crystal & system & theory & remark & binding energy (positive if bound) relative to interstitial H 5.1 Å into the GaN, Fermi level at the CBM of GaN [eV] \\
\hline
O on N's site with added H near the interface of Al2SiO5 on GaN(0001) & 4.1 Å into the GaN from interface 1, the Ga face, (0001), of GaN against Al2SiO5 & DFT (r2SCAN) & one site in one model; not checked against measurements & 1.02 \\